trigonal BaSi2 (P-3m1), Na on the Ba site, x_Na = 11.1% by DFT (r2SCAN) => DOS within ~0.4 eV of EF 0.275 states/eV per atom
yttrium gallium selenide (Y2Ga2Se) (R-3m) by OFR2 => DOS within ~0.4 eV of EF 0.234 states/eV per atom
Ba5Al5Sn (P-6m2), Cd substituting for Sn, 1 in 4 by r2SCAN+SOC => DOS within ~0.4 eV of EF 0.459 states/eV per atom
intermetallic VRh6Al (P4/mmm) by DFT (LDA) => DOS within ~0.4 eV of EF 0.852 states/eV per atom
TiFeO4 (I-4m2), Ru substituting for Fe, 1 in 5 by DFT (LDA) (remark: doubtful) => DOS within ~0.4 eV of EF 0.483 states/eV per atom, spin polarisation near the Fermi level -47.32 %, total spin moment per cell 11.99 μB, largest atomic spin magnetic moment 2.837 μB
intermetallic BaPtGa3 (C2/c) by HSE12s => DOS within ~0.4 eV of EF 0.366 states/eV per atom
intermetallic W3Ru (Pm-3n), vanadium on the W site, site fraction 1/24 by MS0 => DOS within ~0.4 eV of EF 0.916 states/eV per atom
Hf2TiCu4Si4 (C2/m), neutral Si vacancy (next to 6 Cu, 2 Hf and 1 Ti), 33-atom cell by DFT (PBEsol) => DOS within ~0.4 eV of EF 0.476 states/eV per atom
TaMo3Se4Te4 (P1), neutral Te-on-Se antisite (site 2 of 4), 24-atom cell by r2SCAN+SOC => DOS within ~0.4 eV of EF 0.265 states/eV per atom
intermetallic Zr2TiAl3 (P6_3/mmc) by BEEF-vdW => DOS within ~0.4 eV of EF 0.960 states/eV per atom
hafnium zirconium nitride (HfZr5N6) (P-6m2) by r2SCAN+D3(BJ)-ATM => DOS within ~0.4 eV of EF 0.241 states/eV per atom
Ag9PdCu6 (C2/m), far pair by DFT (r2SCAN) (remark: doubtful) => DOS within ~0.4 eV of EF 0.254 states/eV per atom